DFT results

beta-Si3N4, Y_Si, charge +1, spin 1, about Cs symmetry, nucleus: N with 3 Si at 1.74 to 1.78 Å, 2.78 Å from the atom with the most spin, mean of 2 alike
functional: HSE06
a_iso(¹⁴N): 4.00 MHz
dipolar hyperfine coupling T of ¹⁴N (A∥ = A_iso + 2T): 3.11 MHz
¹⁴N quadrupole coupling constant e²qQ/h: -1.36 MHz
asymmetry parameter η: 0.10
atomic spin population (Voronoi partitioning): 0.105 electrons
PAW-sphere s spin population of the atom: 0.004 electrons